[DFT (PBEsol)] amorphous InGaZnO4 with 6.9 OH per nm², band of the O-H stretch of OH bonded to Ga (one mode per cell) at the reacting site before the step O-SiH2(NEt2)* + H2O → O-SiH2(OH)* + HNEt2 (earlier: SiH2(NEt2)2 binds at O-H and loses NEt2 as HNEt2), 1.2 nm² cell (remark: not checked against measurements; one small patch, and a learned potential made the glass; rough, from few k-points): per-cell infrared absorption intensity summed over x and y in the surface plane = 60 km/mol
[HSE06-D3(BJ)] low-cristobalite SiO2(101) (single-silanol coverage: 4.9 nm⁻²), band of the O-H stretch of OH bonded to Si (one mode per cell) at the reacting site after the step O-HfCl3* + H2O2 → O-HfCl2(OOH)* + HCl (earlier: HfCl4 binds at O-H and loses Cl as HCl), 1.6 nm² supercell (remark: not checked against measurements; the product may have lower forms): infrared intensity per cell for polarization perpendicular to the surface = 6.1 km/mol
[DFT (PBEsol)] hydroxyl-terminated α-Al2O3(0001) (15.3 μ-OH/nm²), band of the bend of OH bonded to two Al (the highest in wavenumber of 3 such; one mode per cell) at the reacting site after the step O-H* + O-Hf(OH)3* → (O)2Hf(OH)2* + H2O (earlier: HfCl4 binds at O-H and loses Cl as HCl, then H2O replaces the grafted group's Cl with OH, releasing HCl (three times)), 1.4 nm² supercell (remark: not checked against measurements; the product may have lower forms): infrared intensity per cell for polarization perpendicular to the surface = 19 km/mol
[rev-vdW-DF2] otherwise H-terminated Si(001)-2×1, band of the Ge-C stretch of CH3 bonded to Ge (one mode per cell) at the reacting site after the step SiH3CH3(g) → SiH3* + CH3* (at the two atoms of one dimer (bare Ge and bare Ge)), 2.4 nm² supercell (remark: not checked against measurements; the product may have lower forms): infrared intensity per cell for polarization perpendicular to the surface = 2.1 km/mol
[DFT (PBEsol)] β-Si3N4(0001) with surface densities of 6.0 nm⁻² for NH2 and 6.0 nm⁻² for NH, band of the antisymmetric Si-N stretch of N bonded to Hf and two Si (one mode per cell) at the reacting site after the step N-H* + HfCl4 → N-HfCl3* + HCl, 1.5 nm² supercell (remark: not checked against measurements; the product may have lower forms; rough, from few k-points): per-cell infrared absorption intensity summed over x and y in the surface plane = 710 km/mol
[DFT (PBEsol)] bare Mo(110), band of the symmetric Mo-C stretch of C bonded to three Mo and O (one mode per cell) at the reacting site after the step Ru(dmbd)(CO)3 → Ru(dmbd)(CO)2* + CO* (dmbd = 2,3-dimethylbutadiene), 1.1 nm² cell (remark: not checked against measurements; the product may have lower forms): infrared intensity per cell for polarization perpendicular to the surface = 0.1 km/mol